Calculated properties

Compound & System & Theory & Remark & Segregation energy from a substitutional site in bulk Mo (negative if bound) (most stable site) [eV] \\
\hline
In at the Σ13 (510)[001] symmetric tilt grain boundary in bcc Mo & one solute atom per 0.76 nm² & RPBE & the same calculation in r2SCAN missed its lab check & -1.29 \\